Simulation summary

Crystal & Case & Method & Remark & Reacting Ru···N separation at the transition state [Å] & Reacting Ru···C separation at the transition state [Å] \\
\hline
amorphous SiO₂ surface bearing 4.1 OH groups per nm² & reaction [C5H15N2Si]* + Ru(tmm)(CO)3 → [C5H15N2Si]Ru(tmm)(CO)2* + CO (Ru(tmm)(CO)3 = tricarbonyl(trimethylenemethane)ruthenium) at a full inhibitor layer of tris(dimethylamino)(methyl)silane (bound by SiMe(NMe2)3 + H* → SiC5H15N2* + C2H7N; 1.4 per nm²), supercell area of 1.45 nm² & r2SCAN+rVV10 & an unconfirmed saddle; one patch of a glass that a learned potential made; the slab has a lower form & 2.98 & 2.72 \\